First-principles data

According to PET-OMAD-S (machine-learned potential), calcium aluminum telluride (CaAl2Te4) (space group I422, no. 97) (under biaxial strain of +2% in the (110) plane) has an energy relative to the unstrained cell of 5.103 meV/atom and a mean in-plane stress, positive in tension of 1.284 GPa.

At the r2SCAN+D3(BJ) level, C12H16CdN2S8 (space group C2/m, no. 12) (under biaxial strain of -0.8% in the (010) plane) shows an energy relative to the unstrained cell of 0.176 meV/atom and a mean in-plane stress, positive in tension of -0.232 GPa.

According to rev-vdW-DF2, indium zirconium selenide (In2ZrSe3) (space group P2_1/m, no. 11) (under biaxial strain of +2.4% in the (010) plane) has an energy relative to the unstrained cell of 5.057 meV/atom and a mean in-plane stress, positive in tension of 1.167 GPa.

According to GGA-PBEsol, La2TiGeO7 (space group Cmc2_1, no. 36) ([001]–[100] shear strain: +4.5%) has an energy relative to the unstrained cell of 9.536 meV/atom and a shear stress of 5.529 GPa.

According to BEEF-vdW, niobium vanadium selenide (Nb3VSe10) (space group Pm, no. 6) (under biaxial strain of +1% in the (001) plane) has an energy relative to the unstrained cell of 1.204 meV/atom and a mean in-plane stress, positive in tension of 0.711 GPa.

At the r2SCAN+SOC level, lithium tantalum bismuth oxide (Li6TaBiO8) (space group Fmm2, no. 42) (-3% strain along [010], no Poisson relaxation) shows an energy relative to the unstrained cell of 5.213 meV/atom and a uniaxial stress, positive in tension of -5.930 GPa.

At the r²SCAN level, PdCuAsO (space group P4/nmm, no. 129) (under biaxial strain of +1.5% in the (001) plane) (remark: doubtful) shows an energy relative to the unstrained cell of 4.515 meV/atom.

At the PET-OMat-S (machine-learned potential) level, LaYbH2O4 (space group Pm, no. 6) (under biaxial strain of -0.8% in the (100) plane) shows an energy relative to the unstrained cell of 0.731 meV/atom and a mean in-plane stress, positive in tension of -1.219 GPa.

According to SOGGA11, chalcopyrite silver gallium sulfide (uniaxially strained by +2% along [100]) has an energy relative to the unstrained cell of -10.51 meV/atom and a uniaxial stress, positive in tension of 0.394 GPa.

According to CHGNet 0.3.0 (machine-learned potential), intermetallic Ti2FePd9 (space group P4/mmm, no. 123) ([001]–[100] shear strain: +3%) has an energy relative to the unstrained cell of 1.991 meV/atom and a shear stress of 1.422 GPa.

At the CHGNet 0.3.0 (machine-learned potential) level, Ta4SnC2As (space group P-6m2, no. 187) (ε_biax = +2.4% in the (0001) plane, all other strains zero) (remark: doubtful: it relaxed to a cell whose proportions differ from the given one's by over 8%) shows an energy relative to the unstrained cell of 10.07 meV/atom and a mean in-plane stress, positive in tension of 4.140 GPa.

At the r²SCAN level, barium calcium silver arsenide (BaCaAg2As2) (space group P-3m1, no. 164) (uniaxially strained by -0.75% along [11-20]) shows an energy relative to the unstrained cell of 0.466 meV/atom and a uniaxial stress, positive in tension of -0.762 GPa.

At the GGA-PBEsol level, Mn2Ga5 (space group P4/mbm) (+3.6% biaxial strain in the (110) plane) (remark: doubtful) shows an energy relative to the unstrained cell of 27.34 meV/atom.

According to PET-OMAD-S (machine-learned potential), GaAl5P5As (space group P3m1, no. 156) (ε_biax = -3.6% in the (0001) plane, all other strains zero) has an energy relative to the unstrained cell of 35.41 meV/atom and a mean in-plane stress, positive in tension of -8.166 GPa.

According to r2SCAN+D3(BJ), Nb2CSe2 (space group R-3m, no. 166) (under biaxial strain of -1% in the (0001) plane) has an energy relative to the unstrained cell of 3.314 meV/atom and a mean in-plane stress, positive in tension of -3.033 GPa.

According to vdW-DF2, Ca3GeO5 (space group P-43m, no. 215) (under biaxial strain of -1.5% in the (001) plane) has an energy relative to the unstrained cell of 1.677 meV/atom and a mean in-plane stress, positive in tension of -1.272 GPa.

According to r²SCAN, ordered Cs1.5Rb1.5Bi (space group P3m1, no. 156) (under biaxial strain of -0.8% in the (0001) plane) has an energy relative to the unstrained cell of 0.595 meV/atom and a mean in-plane stress, positive in tension of -0.198 GPa.

At the MACE-MPA-0 (machine-learned potential) level, intermetallic Fe2Co2Cu5Au3 (space group Cm, no. 8) (under biaxial strain of -0.5% in the (001) plane) shows an energy relative to the unstrained cell of 0.309 meV/atom and a mean in-plane stress, positive in tension of -0.745 GPa.

At the GGA-PBEsol level, Rb2Na2Pb4SbAs3 (space group Cm) (-1% biaxial strain in the (001) plane) shows an energy relative to the unstrained cell of 0.907 meV/atom and a mean in-plane stress, positive in tension of -0.453 GPa.

According to PET-OMat-S (machine-learned potential), WB4 (tungsten tetraboride) (space group Immm, no. 71) ([100]–[010] shear strain: +1.12%) has an energy relative to the unstrained cell of 0.841 meV/atom and a shear stress of 2.761 GPa.

At the MACE-MPA-0 (machine-learned potential) level, barium praseodymium ruthenium oxide (Ba2PrRuO6) (space group P4/mmm, no. 123) (uniaxially strained by +3% along [100]) shows an energy relative to the unstrained cell of 6.497 meV/atom and a uniaxial stress, positive in tension of 4.295 GPa.

According to MACE-MPA-0 (machine-learned potential), SrGa2 (strontium digallide) (space group P6/mmm, no. 191) (uniaxially strained by +3% along [1-100]) has an energy relative to the unstrained cell of 6.225 meV/atom and a uniaxial stress, positive in tension of 2.464 GPa.

At the r²SCAN level, ordered Mg0.5Zn0.5O (space group Cm, no. 8) (under biaxial strain of +1.6% in the (001) plane) shows an energy relative to the unstrained cell of 3.503 meV/atom and a mean in-plane stress, positive in tension of 2.974 GPa.

According to r²SCAN, ordered Sn0.6Si0.4 (space group R3m, no. 160) (+1.6% strain along [11-20], no Poisson relaxation) has an energy relative to the unstrained cell of 2.163 meV/atom and a uniaxial stress, positive in tension of 1.606 GPa.

At the r²SCAN level, ferroelectric LiTaO3 (space group R3c) (+2% uniaxial strain along [1-100], other dimensions held) shows an energy relative to the unstrained cell of 2.777 meV/atom and a uniaxial stress, positive in tension of 4.612 GPa.

At the MEAM (force field) level, intermetallic Pt7Ni5 (space group Pmm2, no. 25) (under biaxial strain of -1% in the (010) plane) shows an energy relative to the unstrained cell of 2.290 meV/atom and a mean in-plane stress, positive in tension of -2.772 GPa.

According to MACE-MPA-0 (machine-learned potential), intermetallic Mn2Pt5Co (space group P3m1, no. 156) (under biaxial strain of +3% in the (0001) plane) has an energy relative to the unstrained cell of 22.41 meV/atom and a mean in-plane stress, positive in tension of 7.564 GPa.

At the SevenNet-l3i5 (machine-learned potential) level, GaAl5P6 (space group P31m) (+1% uniaxial strain along [11-20], other dimensions held) shows an energy relative to the unstrained cell of 0.919 meV/atom and a uniaxial stress, positive in tension of 1.404 GPa.

According to MACE-MPA-0 (machine-learned potential), barium strontium oxide (BaSr3O3) (space group Imm2, no. 44) (under biaxial strain of -0.5% in the (001) plane) has an energy relative to the unstrained cell of 0.153 meV/atom and a mean in-plane stress, positive in tension of -0.170 GPa.

At the PET-OMat-S (machine-learned potential) level, intermetallic NiRhPdGa (space group F-43m, no. 216) (ε_biax = +2% in the (001) plane, all other strains zero) shows an energy relative to the unstrained cell of 11.71 meV/atom and a mean in-plane stress, positive in tension of 6.590 GPa.

According to GGA-PBEsol, chalcopyrite zinc germanium arsenide (under biaxial strain of +3% in the (100) plane) has an energy relative to the unstrained cell of 11.53 meV/atom and a mean in-plane stress, positive in tension of 2.823 GPa.

According to r²SCAN, Pb3SnSeTe2S (space group Pmm2, no. 25) (under biaxial strain of +0.8% in the (001) plane) has an energy relative to the unstrained cell of 1.159 meV/atom and a mean in-plane stress, positive in tension of 0.732 GPa.